Formula	Symmetry	Functional	Remark	E_surf [J/m2]
Li4Ba3As4 (110)	Immm	r2SCAN+rVV10	may be polar	0.94
P2H (100)	C2/m	r2SCAN+rVV10	-	0.18
TlLaS2 (0001)	R-3m	r2SCAN meta-GGA	may be polar	0.74
Cd2ZnTe2S (010)	Cmc21	r2SCAN+rVV10	-	0.41